Task: estimate the harmonic transition-state theory on r²SCAN+rVV10//rev-vdW-DF2 result for the reaction Ir(MeCp)(chd)* + H* → Ir(chd)* + MeCpH* on Ir(100) (MeCpH: 1-methylcyclopentadiene, chd: 1,3-cyclohexadiene) (remark: the same calculation in rev-vdW-DF2 missed its lab check on barriers; an adsorbate's ring lies on the surface, and has nearly left its metal; the saddle is only one stage's, and another may be higher; the barrier may be far too high, as the path may not begin at the reactant's lowest pose; DFT didn't follow the whole path).
Answer: log10 of the forward rate coefficient in s⁻¹ per surface site at 200 °C, for unit coverages of the reactants -0.5, log10 of the forward rate coefficient in s⁻¹ per surface site at 300 °C, for unit coverages of the reactants 1.9 and log10 of the forward rate coefficient in s⁻¹ per surface site at 400 °C, for unit coverages of the reactants 3.6

Task: estimate the detailed balance with unit sticking on optB88-vdW//rev-vdW-DF2 result for AlH(CH3)2 on Al/Cu-terminated η2-CuAl(001) (axis setting b < c < a) (remark: the same calculation in rev-vdW-DF2 missed its lab check on binding energies).
Answer: log10 of the rate constant for desorption in s⁻¹ at 200 °C 0.3, log10 of the rate constant for desorption in s⁻¹ at 300 °C 3.4 and log10 of the rate constant for desorption in s⁻¹ at 400 °C 5.5

Q: What does rev-vdW-DF2 give for the band of the bend of OH bonded to two Al (the 3rd highest in wavenumber of 3 such; one mode per cell) at the reacting site before the step O-H* + Si(nPr)Cl3 → O-Si(nPr)Cl2* + HCl on α-Al2O3(0001) (hydroxylated, bridging OH: 15.3 nm⁻²) (computational cell 1.4 nm² in area) (remark: not checked against measurements; less sure, as it couples to atoms that were held)?
A: The IR intensity per cell with the field normal to the surface is 4.9 km/mol.

Q: What does HSE06 hybrid DFT give for Cd on Si's site in 4H-SiC (P63mc) (4H polytype, charge +1, spin 3/2, on the hexagonal site of Si, about C3v symmetry, nucleus: C with 3 Si at 1.86 Å and 1 Cd at 2.18 Å, with the most spin, mean of 4 alike)?
A: The ¹³C hyperfine tensor eigenvalue with the smallest absolute value is -1.92 MHz, the middle principal component of the carbon-13 HFC tensor (ordered by magnitude) is -2.18 MHz, the ¹³C hyperfine principal value A_zz (largest in magnitude) is 38.3 MHz and the core-polarization contribution to the ¹³C isotropic hyperfine coupling constant is -17.2 MHz.